First-principles data

Q: What does r2SCAN give for Ni2GeSi (100) [P21, no. 4] (9.2 Å thick layer)?
A: The work function φ is 4.7 eV.

Q: What does r2SCAN give for intermetallic TiW6 (110) [C2/m, no. 12] (4.3 Å thick layer)?
A: The work function φ is 4.5 eV.

Q: What does PW91 give for a (0001) film of Ag (about 14 Å thick, with Ni for the outermost Ag)?
A: The work function φ is 4.8 eV.

Task: estimate the LDA result for the (010) face of HfTiNbN3 (hafnium titanium niobium nitride) [Imm2, no. 44] (8.7 Å thick layer).
Answer: work function φ 3.1 eV

Task: estimate the PBE result for the (100) surface of D022 VAl3 [I4/mmm] (5.7 Å film).
Answer: work function φ 4.4 eV

Task: estimate the r2SCAN result for intermetallic LiMg2Pt (110) [Fm-3m, no. 225] (11.3 Å thick layer).
Answer: work function φ 3.8 eV

Q: What does r2SCAN+rVV10 give for a (10-10) film of ScAgGe (about 8 Å thick (on the ordered crystal's own axes), with Au for the outermost Ag)?
A: The work function φ is 4.1 eV.

Q: What does PBE give for Nb3CN2 (010) [Immm, no. 71] (4.4 Å thick layer)?
A: The work function φ is 3.2 eV.